Computed values

According to LAK, V_O defect in a stack of a-HfO2 sandwiched between TiN(001) electrodes, with added O at an areal density of 5.2 nm⁻² (site in the amorphous HfO2 film with 3 Hf bonds, 6.1 Å from the electrode's outermost plane at interface 1, 8.6×10¹³ cm⁻²) (remark: one site in one model) has a defect charge state with EF aligned to the electrode Fermi level of 2 e and an electrons donated by the defect to the electrode (Bader) of 0.70.